* amorphous ternary oxide containing gallium and zinc in a mole ratio of 1 to 5, Ga atom (neighbours O at 1.81, 1.85 and 1.91 Å; nearest metal Zn at 2.76 Å; 1.59 Å from the defect) with the most spin in its sphere at an O vacancy (charge +1; the missing O was bonded to 2 Ga and 1 Zn; nearest metals Ga at 1.6 Å, Zn at 1.8 Å, Ga at 2.1 Å, Zn at 3.4 Å and Zn at 3.4 Å): LAK on r²SCAN geometries (remark: a learned potential made the glass; this form is never the stable one in HSE06) s-projected atomic spin population (PAW sphere) 0.090 electrons, p-orbital spin population in the atom's PAW sphere 0.109 electrons, local d spin magnetization in the PAW sphere 0.006 electrons
* Sb-for-Mo substitution in a freestanding 2H-phase MoS2 monolayer: r²SCAN+rVV10 (remark: not checked against measurements) formation energy when neutral (from solid Sb and bcc Mo) 5.78 eV
* amorphous ternary oxide containing indium and gallium in a mole ratio of 2 to 1, nearest metal to an H on metal at an O vacancy holding one H (charge +1): r²SCAN (remark: such values missed their lab check, which had only other elements; a learned potential made the glass; some sites include a lasting rearrangement of the glass) mean absolute ¹¹⁵In NQCC (C_Q) for 4 sites occupied by In 213 MHz, min. absolute ¹¹⁵In QCC (C_Q, 4 In sites) 111 MHz, ¹¹⁵In quadrupole coupling e²qQ/h (C_Q), largest magnitude among 4 sites occupied by In 291 MHz, 1σ variation over 4 In sites in the unsigned ¹¹⁵In NMR quadrupolar coupling C_Q 78 MHz
* amorphous In-Zn oxide (In:Zn = 1:1), In atom (bonded to 6 O; 3.24 Å from the defect) at interstitial H (charge -1; as H on metal; nearest metals Zn at 1.6 Å, Zn at 1.8 Å, In at 2.6 Å, In at 2.8 Å and Zn at 3.2 Å): LAK on r²SCAN geometries (remark: such values missed their lab check, which had only other elements; a learned potential made the glass; usually not the lowest form at this charge; includes a lasting rearrangement of the glass) C_Q(¹¹⁵In) 255 MHz